compound & space group & theory & remark & lattice constant a [Å] & density [g/cm³] & mean distance to the nearest neighbour [Å] & lab value \\
\hline
MnZn$_{3}$ & #221 & PBEsol & not the ground state & 3.736 & 7.994 & 2.642 & a = 3.85 Å (L1_2, alpha, stable below 320 C) \\